{"compound": "Ba4In2Te2S5", "space_group": "P4/mbm", "system": "(101) surface, ending in half a plane of S over S and BaInS, from the bulk band edges", "method": "hybrid DFT (HSE06)", "electron affinity [eV]": 2.67}